First-principles data

compound, symmetry, method, Zr 4d partial density of states at the Fermi level per eV per Zr atom, Co 3d partial density of states at the Fermi level per eV per Co atom, As 4s partial density of states at the Fermi level per eV per As atom, As 4p partial density of states at the Fermi level per eV per As atom
CoZr₆As₂, #189, r²SCAN, 0.88, 0.70, 0.009, 0.072